Computed values

PET-OMAD-S (machine-learned potential) run on tetragonal MgZn2SnSe4 (I-42m, #121) finished: maximum phonon frequency at Γ (simulation cell) = 290.3 cm-1